Computed values

We ran r²SCAN+rVV10 on the etch step (*Si)2(*SiH)SiH + H2O2(g) → (*Si)2SiH(OH) + *SiH(OH) (H2O2 breaking the Si-Si dimer bond) on Si(100)-(2×1):H with one H on each dimer atom (1.18 nm² cell) (remark: other bonds change too; the etchant has already bound at the start; the saddle may be that of another motion) and found that its zero-point correction to the activation barrier (from an intermediate) is -0.05 eV and its zero-point correction to the transition-state energy (relative to the separated reactants) is -0.04 eV.
We ran r²SCAN+rVV10 on the etch step (*O)SiF3 + H2O(g) → *OH + SiF3(OH)(g) (H2O breaking the last Si-O back bond; once the site has reacted with 2 HF) on amorphous SiO2 (4.1 OH/nm²) (at a site where one Si atom starts bonded to F at 1.57, F at 1.57, F at 1.57, O at 1.59 Å, 1.45 nm² cell) (remark: one patch of a glass that a learned potential made; one site of one small amorphous model; the surface is metastable, as it has a lower form) and found that its zero-point correction to the activation barrier (from the adsorbed state) is -0.09 eV, its zero-point correction to the transition-state energy (relative to the separated reactants) is 0.02 eV, its zero-point correction to the adsorption energy before reaction is 0.11 eV and its zero-point correction to the reaction energy (from the separated reactants to the separated products) is 0.03 eV.